Ru thermal ALD on Ru(0001) with RuOF4 as the precursor and H2 as the co-reactant (doses: 10 Pa for 2 s then 100 Pa for 10 s, with 5 s purges) was studied in a mean-field microkinetic model on optB88-vdW//rev-vdW-DF2 (worse than guessing on published processes) (remark: this model missed its lab check; no growth of Ru, with solid RuO2 favoured; that may be false, as this functional puts deposition too far uphill), where its net GPC (Ru, 100 °C) equals 0.035 atoms/nm².